First-principles data

Within rev-vdW-DF2, an ordered monolayer of the carboxylic acid C19H38O2 (R-COOH → RCOO* + ½ H2, R = octadecyl) on unmodified copper (110) (3.72 molecules per nm², 1 per cell) (remark: this kind of calculation missed its lab check; such tilts were far too large) is found to have a tilt angle of the tails relative to the surface normal of 48 degrees.

Within rev-vdW-DF2, an ordered monolayer of the alkene C13H27N (Ge-H* + R-CH=CH2 → Ge-CH2CH2R*, R = 11-aminoundecyl) on 2×1 reconstruction of Ge(100) with one H at each end of every dimer (3.13 molecules per nm², 1 per cell) (remark: this kind of calculation missed its lab check; such tilts were far too large) is found to have a tilt angle of the tails relative to the surface normal of 57 degrees.

Within rev-vdW-DF2, an ordered monolayer of the phosphonic acid C8H19O3P (R-PO(OH)2 → RPO3H* + H*, R = octyl, H* on a surface anion) on pristine GaN(10-10) (3.04 molecules per nm², 1 per cell) (remark: this kind of calculation missed its lab check; such tilts were far too large; protons moved, so the layer isn't quite the equation's product) is found to have a tilt angle of the tails relative to the surface normal of 59 degrees.

An ordered monolayer of the sulfonic acid C10H5F17O3S (R-SO3H → RSO3* + H*, R = 1H,1H,2H,2H-perfluorodecyl, H* on a surface anion) on bare monoclinic HfO2(001) (1.9 molecules per nm², 1 per cell) was studied in rev-vdW-DF2 (remark: this kind of calculation missed its lab check; such tilts were far too large; includes a rearrangement of the surface), where its tilt angle of the tails relative to the surface normal equals 63 degrees.

An ordered monolayer of the carboxylic acid C13H23F3O2 (R-COOH → RCOO* + ½ H2, R = 12,12,12-trifluorododecyl) on unmodified cobalt (0001) (4.76 molecules per nm², 1 per cell) was studied in rev-vdW-DF2 (remark: this kind of calculation missed its lab check; such tilts were far too large), where its tilt angle of the tails relative to the surface normal equals 33 degrees.

An ordered monolayer of the phosphonic acid C12H11O3P (R-PO(OH)2 → RPO3H* + ½ H2, R = biphenyl-4-yl) on unmodified gold (111) (3.43 molecules per nm², 1 per cell) was studied in rev-vdW-DF2 (remark: this kind of calculation missed its lab check; such tilts were far too large; without the herringbone reconstruction), where its tilt angle of the tails relative to the surface normal equals 36 degrees.

Within rev-vdW-DF2, an ordered monolayer of the thiol C11H24S (R-SH → RS* + H*, R = undecyl, H* on a surface anion) on uncovered (110) surface of TiO2 with the rutile structure (2.61 molecules per nm², 1 per cell) (remark: this kind of calculation missed its lab check; sensitive to the slab's thickness; such tilts were far too large) is found to have a tilt angle of the tails relative to the surface normal of 63 degrees.

An ordered monolayer of the sulfonic acid C18H38O3S (R-SO3H → RSO3* + H*, R = octadecyl, H* on a surface anion) on uncovered (110) surface of SnO2 with the rutile structure (2.33 molecules per nm², 1 per cell) was studied in rev-vdW-DF2 (remark: this kind of calculation missed its lab check; sensitive to the slab's thickness; such tilts were far too large), where its tilt angle of the tails relative to the surface normal equals 65 degrees.

Within rev-vdW-DF2, an ordered monolayer of the thiol C11H25NS (R-SH → RS* + ½ H2, R = 11-aminoundecyl) on unmodified platinum (111) (3.75 molecules per nm², 1 per cell) (remark: this kind of calculation missed its lab check; such tilts were far too large) is found to have a tilt angle of the tails relative to the surface normal of 48 degrees.

Within rev-vdW-DF2, an ordered monolayer of the alcohol C12H26O (R-OH → RO* + H*, R = dodecyl, H* on a surface anion) on bare β-Ga2O3(010) (1.46 molecules per nm², 1 per cell) (remark: this kind of calculation missed its lab check; such tilts were far too large; includes a rearrangement of the surface) is found to have a tilt angle of the tails relative to the surface normal of 77 degrees.

Within rev-vdW-DF2, an ordered monolayer of the sulfonic acid C4H10O3S (R-SO3H → RSO3* + ½ H2, R = butyl) on unmodified silver (111) (3.47 molecules per nm², 1 per cell) (remark: this kind of calculation missed its lab check; such tilts were far too large) is found to have a tilt angle of the tails relative to the surface normal of 83 degrees.